At the RPBE level, the BiPb(001) surface in Fm3̄m, #225 (film thickness 6.4 Å) shows a work function Φ of 3.96 eV.